DFT results

DFT-HSE06 predicts that a neutral O vacancy (site 3 of 3) in Hf3VO8 in C2/m (36-atom cell) (remark: doubtful) has a calculated largest gap near E$_{F}$ of 1.798 eV.

HSEsol gives the MnCoPtGa(110) surface in F$\bar{4}$3m (8.4 Å film) a work function Φ of 4.78 eV.

DFT-r2SCAN gives a thin (101)-oriented layer of Ta$_{3}$WMn$_{2}$ (about 12 Å thick ({310} on the underlying cubic axes), with Fe for the outermost Mn) an electronic density of states near the Fermi level (within about 0.2 eV) of 0.604 states/eV per atom, a spin polarisation of the electronic states near the Fermi level of -3.62 % and a largest on-site spin moment of 2.932 Bohr magnetons.

DFT-HSE06 predicts that Br$_{\mathrm{I}}$ (site 1 of 2) in CoI$_{3}$ in C2/m (1 in 24) has a calculated largest gap near E$_{F}$ of 1.610 eV and a calculated HOMO-LUMO energy gap ΔE$_{HL}$ of 1.610 eV.

DFT-PBEsol predicts that Cu4TiSiSe2Te4 in Cm has an electronic density of states near the Fermi level (within about 0.4 eV) of 0.437 states/eV per atom.

WC predicts that Mn$_{\mathrm{Fe}}$ (next to 8 Fe) in Fe$_{5}$Si$_{3}$ in Im$\bar{3}$m (20% Mn) has an electronic density of states near the Fermi level (within about 0.4 eV) of 0.441 states/eV per atom, a spin polarisation of the electronic states near the Fermi level of 66.38 %, a net magnetic moment of the simulation cell (spin only) of 3 Bohr magnetons and a largest on-site spin moment of 2.428 Bohr magnetons.

DFT-r2SCAN predicts that V$_{\mathrm{Cu}}^{0}$ (site 1 of 2) in La$_{4}$Cu$_{3}$S$_{4}$O$_{4}$ in Fmm2 (30-atom cell) has an electronic density of states near the Fermi level (within about 0.4 eV) of 0.439 states/eV per atom.

r²SCAN+D4 predicts that Ba$_{4}$SSe$_{3}$ in R$\bar{3}$m has an average volume per atom of 35.5 Å³/atom.

r²SCAN+SOC gives a neutral Cu vacancy in CaAuCuGe2 in I-4m2 (25-atom cell) an electronic density of states near the Fermi level (within about 0.4 eV) of 0.339 states/eV per atom.

rVV10 gives the Ti$_{3}$Mo$_{2}$(0001) surface in R$\bar{3}$m (18.3 Å film) (remark: doubtful: it includes the strain energy of another functional's geometry) a surface formation energy of 2.45 J m-2.

DFT (LDA) gives Hf$_{\mathrm{Zr}}$ in Mg$_{2}$ZrIr$_{3}$ in P2/m (1 in 8) an electronic density of states near the Fermi level (within about 0.4 eV) of 0.318 states/eV per atom.

PBEsol+DMFT predicts that Zr3TiTe8 in C2/m has a maximum dynamically screened moment of a d shell in the paramagnetic state of 0.130 Bohr magnetons and a largest instantaneous d-shell magnetic moment of 1.529 Bohr magnetons.

DFT (LDA) gives AlGa$_{3}$TeS$_{2}$Se in Cm an electron effective mass of 0.17 m_e.

vdW-DF3-opt1 gives the (010) surface of TaW2Mo in Imm2 (11.2 Å film) (remark: doubtful: it includes the strain energy of another functional's geometry) a surface formation energy of 3.31 J m-2.

r²SCAN-L predicts that Sc8CdAg3 in C2/m (remark: doubtful: it includes the strain energy of another functional's geometry) has a formation energy from the elements of -0.11 eV atom⁻¹.

HSE06+D3(BJ) gives W2Se3Te in P2/m a calculated band gap of 1.28 eV.

DFT-r2SCAN gives TiAu$_{4}$ in I4/m a unit cell dimension a of 6.525 Å, a c-axis lattice parameter of 3.981 Å, a volumetric mass density of 16.37 g/cm^3, a mean nearest-neighbour (NN) spacing of 2.809 Å and a minimum nearest-neighbour distance of 2.800 Å. In experiments on TiAu4 (I4/m), a = 6.46, c = 3.975 Å (D1a).

EV93 predicts that Pb substituting for Bi in Bi2O2S in C2/c (1 in 16) (remark: doubtful) has a net magnetic moment of the simulation cell (spin only) of 0.994 Bohr magnetons.

DFT (LDA) gives CoCrP$_{2}$ in P2$_{1}$/m an electronic density of states near the Fermi level (within about 0.4 eV) of 0.661 states/eV per atom.

r²SCAN+rVV10 gives Au substituting for Sn in SnSb2Te4 in R-3m (1 in 4) a substitution energy E$_{sub}$ of 0.95 eV.

vdW-DF gives the (001) surface of Lu2TiO5 in Cmcm (5.1 Å film) (remark: doubtful: it includes the strain energy of another functional's geometry) a surface formation energy of 1.44 J m-2.

DFT-PBEsol predicts that Va$_{\mathrm{Sc}}^{0}$ in ScVAu$_{4}$ in P4/mmm (24-atom cell) has an electronic density of states near the Fermi level (within about 0.4 eV) of 0.592 states/eV per atom, a spin polarisation of the electronic states near the Fermi level of 25.58 %, a net magnetic moment of the simulation cell (spin only) of 6.737 Bohr magnetons and a largest on-site spin moment of 1.640 Bohr magnetons.

DFT (LDA) predicts that the UFeSi(010) surface in Pnma (3.8 Å film) (remark: doubtful: it includes the strain energy of another functional's geometry) has a surface formation energy of 1.81 J m-2.

DFT-r2SCAN predicts that the (11-20) surface of AgCu3Al3 in R3m (4.1 Å film) (remark: doubtful: the cells may differ in a second way, such as a distortion that only some of them made, so their differences needn't come from the stated change) has a mean nearest-neighbour (NN) spacing of 2.488 Å, a slab thickness d between the centres of the outermost atoms of 2.943 Å and a minimum nearest-neighbour distance of 2.289 Å.